SnZnTe2, sheet, two layers, parallel, Te over a hollow
functional: PBEsol+D3(BJ)
remark: doubtful
VBM depth below vacuum: 5.69 eV

Bi2SeTe2, sheet, two layers, parallel, Te over Se
functional: MS2
remark: doubtful
VBM depth below vacuum: 5.87 eV

moly disulfide, free-standing 2D crystal, double layer, interlayer rotation 180°, S at the Mo top site
functional: LDA
VBM depth below vacuum: 5.62 eV

indium(II) selenide, free-standing 2D crystal
functional: PBE+D3
VBM depth below vacuum: 6.00 eV

Bi2S3, sheet, two layers, parallel, S over a deeper S
functional: PBE+D3(BJ)
VBM depth below vacuum: 6.05 eV

dibismuth tritelluride, free-standing 2D crystal, 2L, θ = 180°, Te atop Te
functional: RPBE+D3
VBM depth below vacuum: 5.21 eV

PbHgTe₂, free-standing 2D crystal, two monolayers in the same orientation, tellurium above mercury
functional: HSE06
remark: doubtful: the k-mesh, or the interpolation on it, may be too coarse
VBM depth below vacuum: 5.22 eV

WSeTe, free-standing 2D crystal, two monolayers in the same orientation, tellurium above selenium
functional: HSE06
remark: doubtful
VBM depth below vacuum: 5.67 eV

MoSeTe, free-standing 2D crystal, 2L, θ = 180°, Te-over-hollow registry
functional: r2SCAN
remark: doubtful
VBM depth below vacuum: 5.72 eV

tungsten(IV) telluride, free-standing 2D crystal
functional: rev-vdW-DF2
VBM depth below vacuum: 4.95 eV

molybdenum(IV) selenide, free-standing 2D crystal, bilayer, 0° twist, Se atop Se
functional: PBE+SOC
VBM depth below vacuum: 5.23 eV

VTeSe, free-standing 2D crystal
functional: PBE
remark: doubtful
VBM depth below vacuum: 4.82 eV

ordered In₀.₅Ga₀.₅S, free-standing 2D crystal, 2L, θ = 180°, S-over-hollow registry
functional: LDA
remark: doubtful
VBM depth below vacuum: 6.48 eV

tungsten(IV) sulfide, free-standing 2D crystal, 2L, θ = 180°, S-over-hollow registry
functional: HSE06@PBE
VBM depth below vacuum: 5.49 eV

stannic sulfide, free-standing 2D crystal, double layer, interlayer rotation 180°, S at the Sn top site
functional: LDA
VBM depth below vacuum: 6.85 eV

BiSbSe₂Te, free-standing 2D crystal, double layer, interlayer rotation 180°, Se at the Te top site
functional: r²SCAN+D3(BJ)
remark: doubtful
VBM depth below vacuum: 5.45 eV